DFT results

Calculations on one C atom captured by the Hf monovacancy in hafnium diboride [P6/mmm] (C next to 3 B, host B displaced off the lattice sites) with DFT (r2SCAN) yield a ħω_min of the three C normal modes (frozen host) of 58 meV, a second-lowest of the three local vibrational mode energies of C (host atoms fixed) of 72 meV and a highest vibrational mode energy ħω of C (host atoms fixed) of 79 meV.